Relaxed structures from a DFT study of In on Zn's site at the Zn core of the 30° Shockley partial in ZnSe (F-43m)

They can include metastable forms and reference structures, such as a clean host or a free molecule. Learned potentials proposed many of the starting structures, and made any amorphous part.

The defect in the dipole's cell (InSe288Zn287, charge +1), relaxed in r2SCAN:
576
Lattice="21.4935 -19.6491 0.9503 20.2659 19.6491 -1.1305 0 0 16.0278" pbc="T T T"
Zn 24.917 7.025 -0.477
Se 11.007 9.37 -0.536
Zn 27.246 10.28 -0.531
Se 27.238 12.698 -0.485
Se 15.686 6.11 -0.378
Se 22.654 6.144 -0.352
Se 17.985 9.385 -0.378
Se 24.936 9.442 -0.434
Zn 13.328 10.173 -0.438
Zn 20.293 10.217 -0.378
Se 13.356 12.651 -0.435
Se 20.313 12.666 -0.354
Zn 15.686 13.457 -0.363
Zn 22.627 13.509 -0.387
Zn 17.989 6.93 -0.347
Se 22.665 15.952 -0.318
Zn 18.076 16.757 -0.27
Se 25.249 -0.434 -0.068
Zn 20.6 0.396 -0.089
Zn 27.513 0.378 -0.092
Zn 13.69 0.388 -0.031
Se 16.163 -3.694 0.148
Se 23.118 -3.689 0.098
Zn 18.446 -2.872 0.085
Zn 25.427 -2.91 0.125
Se 30.208 -3.64 0.235
Se 13.92 -6.967 0.329
Se 27.866 -6.956 0.252
Zn 30.189 -6.152 0.327
Zn 11.546 -2.862 0.288
Zn 9.295 -6.138 0.54
Se 9.273 -3.727 0.614
Zn 32.562 -2.931 0.573
Se 37.232 -3.726 0.66
Zn 4.724 -2.846 0.748
Se 39.689 -0.43 0.805
Se 4.804 -0.4 0.855
Se 32.779 -0.428 0.851
Zn 37.417 0.412 0.855
Zn 2.541 0.429 0.952
Zn 9.389 0.278 1.05
Se 37.583 2.86 1.057
Zn 5.123 3.673 1.193
Zn 33.104 3.797 1.2
Se 33.069 6.208 1.268
Zn 30.762 0.656 1.406
Se 9.815 2.759 1.366
Se 30.762 3.026 1.449
Zn 7.518 6.888 1.4
Se 12.164 6.041 1.536
Zn 28.488 7.076 1.452
Se 28.415 9.479 1.468
Zn 26.085 13.521 1.533
Zn 12.167 3.531 1.59
Se 26.129 6.303 1.588
Zn 14.473 6.88 1.613
Se 14.491 9.357 1.573
Se 21.462 9.401 1.626
Zn 16.807 10.182 1.623
Zn 23.76 10.248 1.582
Se 16.838 12.646 1.64
Se 23.772 12.68 1.609
Se 16.948 2.847 1.725
Se 23.768 2.801 1.746
Zn 19.231 3.674 1.746
In 26.156 3.731 1.662
Se 19.179 6.123 1.665
Zn 21.466 6.962 1.653
Zn 19.159 13.477 1.655
Se 19.21 15.932 1.724
Zn 21.538 16.78 1.7
Se 21.77 -0.437 1.939
Se 28.724 -0.424 1.943
Zn 24.056 0.324 1.93
Zn 17.141 0.396 1.918
Se 14.878 -0.428 1.974
Se 24.251 -16.767 2.106
Zn 19.645 -15.946 2.133
Se 19.624 -3.691 2.1
Zn 14.973 -2.87 2.14
Zn 21.92 -2.896 2.09
Se 19.702 -13.496 2.207
Se 26.659 -13.506 2.225
Zn 22.029 -12.676 2.189
Se 22.042 -10.218 2.212
Zn 17.419 -9.392 2.249
Zn 24.365 -9.418 2.229
Se 17.383 -6.952 2.23
Se 24.355 -6.95 2.194
Zn 26.676 -6.169 2.24
Zn 19.688 -6.142 2.182
Se 26.641 -3.684 2.152
Zn 28.969 -2.933 2.2
Zn 15.133 -12.64 2.291
Se 29.019 -10.268 2.318
Se 15.105 -10.213 2.327
Zn 12.756 -6.13 2.334
Se 12.705 -3.715 2.286
Zn 31.338 -9.458 2.403
Se 31.355 -6.963 2.351
Zn 10.477 -9.369 2.479
Se 10.449 -6.956 2.528
Zn 33.691 -6.194 2.514
Se 33.737 -3.708 2.579
Zn 8.134 -2.82 2.628
Se 5.827 -3.705 2.735
Zn 36.092 -2.911 2.666
Se 36.238 -0.442 2.845
Zn 40.859 0.418 2.818
Se 1.377 -0.413 2.946
Zn 6.015 0.369 2.865
Zn 34.002 0.457 2.879
Se 8.224 -0.463 2.98
Zn 36.487 3.716 3.073
Se 6.262 2.841 3.196
Se 34.154 2.884 3.183
Zn 31.932 7.036 3.292
Zn 8.662 3.5 3.383
Se 8.671 6.029 3.407
Zn 29.633 3.841 3.482
Se 29.597 6.239 3.454
Zn 10.985 6.867 3.517
Se 11.003 9.361 3.468
Zn 27.245 10.279 3.494
Se 27.238 12.697 3.523
Se 13.43 2.796 3.633
Se 15.684 6.102 3.626
Se 17.984 9.382 3.629
Se 24.934 9.442 3.584
Zn 13.324 10.169 3.567
Zn 20.292 10.216 3.634
Se 13.354 12.648 3.571
Zn 15.684 13.455 3.643
Zn 22.627 13.508 3.623
Zn 15.717 3.637 3.703
Se 22.652 6.138 3.661
Zn 17.987 6.926 3.663
Zn 24.913 7.026 3.665
Se 20.312 12.664 3.654
Se 22.665 15.951 3.692
Zn 18.075 16.757 3.736
Se 20.415 2.845 3.768
Se 27.404 2.858 3.777
Zn 22.669 3.706 3.805
Se 11.441 -0.511 3.857
Se 18.32 -0.423 3.941
Zn 20.595 0.394 3.935
Zn 27.51 0.385 3.936
Se 25.251 -0.438 3.954
Zn 13.648 0.323 3.981
Se 20.769 -16.778 4.128
Zn 23.108 -15.951 4.112
Se 23.119 -3.691 4.107
Zn 18.44 -2.872 4.095
Zn 25.428 -2.913 4.139
Se 23.172 -13.491 4.19
Zn 18.571 -12.666 4.219
Zn 25.507 -12.69 4.222
Se 18.568 -10.22 4.247
Se 25.528 -10.22 4.238
Zn 20.885 -9.406 4.216
Se 20.862 -6.951 4.188
Zn 23.174 -6.155 4.191
Zn 16.213 -6.127 4.234
Se 16.154 -3.689 4.152
Se 30.208 -3.638 4.245
Se 16.248 -13.494 4.283
Zn 13.95 -9.386 4.339
Zn 27.859 -9.436 4.304
Se 13.916 -6.961 4.332
Se 27.865 -6.95 4.258
Zn 30.189 -6.149 4.336
Zn 11.563 -2.842 4.328
Se 11.63 -10.197 4.467
Zn 9.29 -6.124 4.553
Se 9.271 -3.72 4.612
Zn 32.563 -2.929 4.581
Se 37.231 -3.727 4.666
Zn 4.724 -2.848 4.759
Se 39.689 -0.431 4.81
Se 4.804 -0.402 4.877
Se 32.777 -0.427 4.859
Zn 37.417 0.412 4.863
Zn 2.54 0.428 4.963
Se 37.584 2.86 5.065
Zn 5.111 3.677 5.185
Zn 33.107 3.797 5.213
Se 33.07 6.209 5.278
Zn 30.759 0.658 5.417
Se 9.896 2.765 5.439
Zn 7.512 6.902 5.376
Se 30.773 3.027 5.476
Se 12.182 6.084 5.542
Zn 28.42 7.046 5.477
Se 28.41 9.459 5.478
Zn 26.092 13.527 5.541
Zn 12.201 3.602 5.588
Se 26.135 6.167 5.605
Zn 14.494 6.899 5.618
Se 14.498 9.371 5.579
Se 21.464 9.402 5.635
Zn 16.813 10.188 5.63
Zn 23.763 10.254 5.601
Se 16.839 12.65 5.646
Se 23.776 12.688 5.618
Se 16.94 2.846 5.731
Zn 26.13 3.747 5.744
Se 19.178 6.122 5.673
Zn 21.468 6.959 5.674
Zn 19.16 13.479 5.662
Se 19.208 15.934 5.731
Zn 21.535 16.781 5.707
Zn 10.27 0.279 5.765
Se 23.893 2.85 5.762
Zn 19.225 3.67 5.763
Se 21.785 -0.426 5.947
Zn 17.141 0.397 5.933
Zn 24.057 0.398 5.942
Se 14.879 -0.433 5.992
Se 28.726 -0.422 5.962
Se 24.245 -16.767 6.113
Zn 19.647 -15.947 6.14
Se 19.628 -3.687 6.105
Zn 21.924 -2.883 6.097
Se 19.703 -13.496 6.215
Se 26.656 -13.503 6.226
Zn 22.03 -12.676 6.197
Se 22.043 -10.218 6.22
Zn 24.366 -9.418 6.238
Se 24.356 -6.95 6.203
Se 17.385 -6.95 6.234
Zn 19.689 -6.137 6.188
Se 26.643 -3.685 6.162
Zn 14.981 -2.871 6.159
Zn 28.968 -2.924 6.21
Zn 15.133 -12.638 6.298
Se 29.017 -10.26 6.316
Se 15.105 -10.21 6.333
Zn 17.419 -9.39 6.255
Zn 26.676 -6.168 6.251
Zn 12.755 -6.148 6.35
Se 12.715 -3.731 6.304
Zn 31.34 -9.46 6.408
Se 31.356 -6.965 6.357
Zn 10.467 -9.383 6.488
Se 10.447 -6.967 6.532
Zn 33.691 -6.194 6.521
Se 33.737 -3.708 6.586
Zn 8.165 -2.853 6.648
Se 5.843 -3.694 6.743
Zn 36.092 -2.911 6.674
Zn 40.854 0.419 6.825
Se 8.212 -0.436 6.906
Se 36.238 -0.442 6.852
Zn 5.981 0.444 6.873
Zn 34.001 0.457 6.887
Se 1.37 -0.412 6.954
Zn 36.489 3.717 7.081
Se 6.274 2.884 7.193
Se 34.16 2.883 7.194
Zn 31.92 7.032 7.3
Zn 8.67 3.618 7.37
Se 8.664 6.1 7.401
Zn 29.564 3.834 7.488
Se 29.595 6.236 7.458
Zn 10.998 6.878 7.532
Se 11.007 9.37 7.478
Zn 27.239 10.273 7.496
Se 27.238 12.694 7.53
Se 13.44 2.827 7.639
Se 15.686 6.11 7.636
Zn 24.945 6.993 7.616
Se 17.985 9.385 7.637
Se 24.937 9.422 7.586
Zn 13.328 10.174 7.576
Zn 20.293 10.216 7.641
Se 13.356 12.651 7.579
Zn 22.626 13.51 7.631
Se 27.345 2.884 7.693
Zn 15.736 3.648 7.718
Se 22.662 6.134 7.666
Zn 17.99 6.929 7.672
Se 20.312 12.665 7.661
Zn 15.685 13.457 7.651
Se 22.664 15.952 7.697
Zn 18.076 16.758 7.744
Se 20.432 2.851 7.771
Zn 22.706 3.692 7.761
Se 11.449 -0.465 7.937
Se 18.33 -0.422 7.947
Zn 20.603 0.403 7.937
Zn 27.492 0.452 7.934
Se 25.25 -0.43 7.953
Zn 13.69 0.388 7.984
Se 20.769 -16.778 8.135
Zn 23.109 -15.95 8.122
Se 23.12 -3.687 8.113
Zn 18.447 -2.87 8.102
Zn 25.426 -2.897 8.143
Se 23.174 -13.491 8.198
Zn 18.571 -12.665 8.226
Zn 25.512 -12.694 8.232
Se 25.53 -10.223 8.246
Zn 20.885 -9.404 8.223
Se 20.862 -6.949 8.195
Zn 23.173 -6.15 8.198
Zn 16.217 -6.132 8.241
Se 16.163 -3.694 8.162
Se 16.249 -13.493 8.289
Se 18.568 -10.218 8.253
Zn 13.949 -9.392 8.348
Zn 27.863 -9.446 8.315
Se 13.92 -6.968 8.344
Se 27.866 -6.956 8.267
Zn 30.189 -6.149 8.342
Se 30.208 -3.639 8.252
Zn 11.545 -2.863 8.303
Se 11.629 -10.199 8.475
Zn 9.293 -6.141 8.556
Se 9.272 -3.729 8.628
Zn 32.561 -2.926 8.587
Se 37.232 -3.726 8.674
Zn 4.724 -2.846 8.762
Se 39.69 -0.43 8.819
Se 4.804 -0.4 8.869
Se 32.771 -0.425 8.865
Zn 37.417 0.412 8.87
Zn 2.541 0.43 8.966
Zn 9.389 0.278 9.064
Se 37.586 2.86 9.072
Zn 5.123 3.673 9.207
Zn 33.094 3.797 9.215
Se 33.07 6.209 9.283
Zn 30.751 0.664 9.419
Se 9.814 2.759 9.38
Zn 7.518 6.888 9.414
Se 30.762 3.03 9.467
Zn 28.414 7.043 9.472
Se 28.41 9.459 9.483
Zn 26.085 13.52 9.547
Zn 12.166 3.531 9.604
Se 12.163 6.04 9.55
Se 26.133 6.163 9.602
Zn 14.472 6.88 9.626
Se 14.491 9.358 9.587
Se 21.464 9.399 9.64
Zn 16.807 10.182 9.637
Zn 23.766 10.242 9.596
Se 23.772 12.677 9.622
Se 16.951 2.847 9.739
Zn 26.152 3.733 9.676
Se 19.182 6.122 9.679
Zn 21.477 6.955 9.667
Se 16.837 12.646 9.654
Zn 19.158 13.478 9.669
Se 19.209 15.933 9.738
Zn 21.537 16.781 9.714
Se 23.898 2.855 9.76
Zn 19.238 3.67 9.76
Zn 17.142 0.397 9.932
Zn 24.059 0.408 9.936
Se 14.879 -0.429 9.988
Se 21.787 -0.423 9.952
Se 28.717 -0.416 9.953
Se 24.251 -16.767 10.12
Zn 19.647 -15.946 10.147
Se 19.63 -3.685 10.114
Zn 21.926 -2.879 10.103
Se 19.703 -13.495 10.221
Se 26.659 -13.506 10.239
Zn 22.03 -12.675 10.203
Se 22.043 -10.217 10.226
Zn 24.365 -9.416 10.243
Se 17.386 -6.949 10.243
Se 24.356 -6.949 10.208
Zn 19.69 -6.136 10.195
Se 26.642 -3.682 10.165
Zn 14.972 -2.87 10.154
Zn 28.964 -2.914 10.211
Zn 15.132 -12.64 10.305
Se 29.019 -10.268 10.332
Se 15.106 -10.212 10.341
Zn 17.419 -9.39 10.263
Zn 26.676 -6.164 10.254
Zn 12.752 -6.133 10.348
Se 12.704 -3.717 10.3
Zn 31.338 -9.458 10.417
Se 31.356 -6.964 10.364
Zn 10.465 -9.379 10.494
Se 10.447 -6.963 10.542
Zn 33.69 -6.193 10.527
Se 33.737 -3.707 10.592
Zn 8.133 -2.821 10.642
Se 5.827 -3.706 10.749
Zn 36.092 -2.91 10.68
Zn 40.859 0.418 10.832
Se 36.236 -0.441 10.858
Zn 6.015 0.369 10.879
Zn 33.998 0.457 10.889
Se 8.224 -0.464 10.994
Se 1.377 -0.412 10.96
Zn 36.487 3.716 11.086
Se 6.262 2.841 11.21
Se 34.158 2.884 11.194
Zn 31.921 7.033 11.302
Zn 8.662 3.5 11.397
Se 8.671 6.029 11.421
Zn 29.563 3.834 11.476
Se 29.595 6.237 11.458
Zn 10.985 6.867 11.531
Se 11.004 9.36 11.482
Zn 27.24 10.273 11.495
Se 27.238 12.693 11.536
Se 13.428 2.796 11.646
Se 15.684 6.103 11.639
Zn 24.945 6.994 11.596
Se 17.984 9.383 11.642
Se 24.938 9.423 11.591
Zn 13.324 10.169 11.581
Zn 20.293 10.215 11.642
Se 13.354 12.648 11.585
Zn 22.627 13.509 11.633
Se 27.344 2.882 11.67
Zn 15.716 3.638 11.713
Zn 22.707 3.693 11.741
Se 22.662 6.136 11.671
Zn 17.987 6.926 11.671
Se 20.312 12.665 11.667
Zn 15.684 13.456 11.657
Se 22.664 15.952 11.705
Zn 18.075 16.757 11.749
Se 20.433 2.852 11.776
Se 11.441 -0.511 11.871
Zn 20.599 0.403 11.936
Zn 27.492 0.452 11.923
Se 18.324 -0.42 11.954
Se 25.251 -0.43 11.955
Zn 13.648 0.323 11.994
Se 20.77 -16.778 12.142
Zn 23.109 -15.95 12.126
Se 23.121 -3.687 12.119
Zn 18.442 -2.869 12.106
Zn 25.427 -2.897 12.146
Se 23.172 -13.491 12.204
Zn 18.572 -12.665 12.233
Zn 25.507 -12.69 12.236
Zn 20.886 -9.404 12.23
Se 20.863 -6.95 12.202
Zn 23.175 -6.151 12.204
Zn 16.214 -6.126 12.247
Se 16.155 -3.688 12.166
Se 16.25 -13.494 12.296
Se 18.569 -10.219 12.26
Se 25.529 -10.22 12.251
Zn 27.86 -9.435 12.318
Se 13.916 -6.961 12.346
Se 27.865 -6.949 12.271
Zn 30.189 -6.148 12.347
Se 30.209 -3.639 12.253
Zn 11.563 -2.843 12.341
Zn 13.949 -9.387 12.352
Se 11.63 -10.199 12.479
Zn 9.289 -6.126 12.565
Se 9.271 -3.721 12.625
Zn 32.562 -2.928 12.593
Se 37.231 -3.727 12.68
Zn 4.724 -2.848 12.772
Se 39.689 -0.43 12.824
Se 4.804 -0.402 12.891
Se 32.777 -0.427 12.872
Zn 37.416 0.412 12.875
Zn 2.54 0.428 12.978
Se 37.584 2.86 13.079
Zn 5.111 3.677 13.199
Zn 33.103 3.797 13.216
Se 33.071 6.209 13.287
Zn 30.757 0.658 13.425
Zn 7.512 6.902 13.39
Se 9.896 2.766 13.452
Se 30.768 3.026 13.457
Zn 28.422 7.048 13.465
Se 28.411 9.461 13.487
Zn 12.201 3.602 13.601
Zn 26.131 3.75 13.608
Se 12.182 6.085 13.556
Se 26.136 6.172 13.599
Zn 14.494 6.899 13.63
Se 14.498 9.371 13.593
Se 21.464 9.404 13.646
Zn 16.813 10.189 13.642
Zn 23.764 10.254 13.591
Se 23.777 12.688 13.628
Zn 26.093 13.527 13.55
Se 16.94 2.847 13.741
Se 19.178 6.124 13.684
Zn 21.468 6.961 13.659
Se 16.839 12.651 13.66
Zn 19.16 13.48 13.675
Se 19.208 15.934 13.745
Zn 21.535 16.781 13.72
Zn 10.27 0.279 13.779
Se 23.895 2.852 13.759
Zn 19.224 3.672 13.753
Se 28.721 -0.428 13.947
Zn 17.141 0.398 13.942
Zn 24.058 0.401 13.931
Se 14.88 -0.432 14.005
Se 21.787 -0.424 13.956
Se 24.245 -16.767 14.128
Se 19.629 -3.686 14.118
Zn 21.925 -2.882 14.106
Zn 19.647 -15.946 14.154
Se 19.703 -13.496 14.229
Se 26.656 -13.503 14.24
Zn 22.03 -12.676 14.211
Se 22.043 -10.218 14.233
Se 24.356 -6.95 14.216
Se 17.385 -6.949 14.247
Zn 19.689 -6.137 14.201
Se 26.642 -3.685 14.172
Zn 14.981 -2.87 14.172
Zn 28.968 -2.928 14.215
Zn 15.133 -12.638 14.31
Se 29.017 -10.259 14.33
Se 15.106 -10.21 14.345
Zn 17.419 -9.39 14.268
Zn 24.366 -9.418 14.251
Zn 26.676 -6.168 14.263
Se 12.716 -3.731 14.318
Zn 31.34 -9.46 14.422
Se 31.356 -6.965 14.37
Zn 12.756 -6.147 14.362
Zn 10.468 -9.381 14.497
Se 10.448 -6.966 14.545
Zn 33.691 -6.194 14.534
Se 33.737 -3.709 14.599
Zn 8.165 -2.852 14.66
Zn 36.092 -2.911 14.687
Se 5.843 -3.694 14.756
Zn 40.854 0.418 14.839
Se 8.213 -0.436 14.92
Se 36.238 -0.442 14.866
Zn 5.981 0.444 14.887
Zn 34.001 0.457 14.896
Se 1.37 -0.412 14.968
Zn 36.486 3.716 15.093
Se 6.274 2.884 15.208
Se 34.155 2.884 15.202
Zn 31.933 7.036 15.307
Zn 8.671 3.618 15.384
Se 8.665 6.1 15.415
Zn 29.622 3.841 15.474
Se 29.598 6.239 15.459
Zn 10.998 6.879 15.546
Se 27.391 2.834 15.584
Se 13.441 2.827 15.653
Zn 15.737 3.649 15.728
Zn 22.664 3.711 15.693
Se 20.414 2.847 15.778
Se 11.45 -0.464 15.95
Se 18.327 -0.423 15.96
Se 20.769 -16.778 16.15
Zn 23.108 -15.95 16.137
Se 23.174 -13.491 16.212
Zn 18.571 -12.665 16.24
Zn 25.512 -12.694 16.245
Zn 20.884 -9.405 16.236
Se 20.861 -6.95 16.208
Zn 23.173 -6.153 16.21
Se 16.248 -13.493 16.302
Se 18.568 -10.219 16.267
Se 25.53 -10.223 16.26
Zn 27.863 -9.446 16.329
Zn 16.217 -6.132 16.254
Zn 13.952 -9.391 16.36
Se 11.63 -10.197 16.487
